{"compound": "bare Cu(111)", "system": "reaction AlEt3 → C6H14Al* + H* (by C-H scission; AlEt3 = triethylaluminium) at a full inhibitor layer of aniline (bound by aniline → C6H6N* + ½ H2; 5.4 per nm²), 1.48 nm² cell, gas at 10 Pa", "method": "transition-state theory on optB88-vdW//r2SCAN+rVV10", "remark": "not checked against measurements; from a constrained structure, not a true saddle; the final products' energy is unknown; with estimated vibrations", "log10 of the net rate per site in s⁻¹ at 150 °C, ignoring competing reactions": -43.6, "log10 of the net rate per site in s⁻¹ at 250 °C, ignoring competing reactions": -35.5, "log10 of the net rate per site in s⁻¹ at 350 °C, ignoring competing reactions": -29.9}
{"compound": "clean TiN(100)", "system": "reaction [C6H13BO2]* + Ru(tmm)(CO)3 → [C6H13BO2]Ru(tmm)(CO)2* + CO (Ru(tmm)(CO)3 = tricarbonyl(trimethylenemethane)ruthenium) at a full inhibitor layer of pinacolborane (bound by HBpin → HBpin*; 2.2 per nm²), less one molecule per cell,, 1.78 nm² cell, gas at 10 Pa", "method": "transition-state theory on r2SCAN+rVV10", "remark": "not checked against measurements; from a constrained structure, not a true saddle; its electronic state is in doubt; the final products' energy is unknown; with estimated vibrations", "log10 of the net rate per site in s⁻¹ at 150 °C, ignoring competing reactions": -19.5, "log10 of the net rate per site in s⁻¹ at 250 °C, ignoring competing reactions": -16.2, "log10 of the net rate per site in s⁻¹ at 350 °C, ignoring competing reactions": -13.9}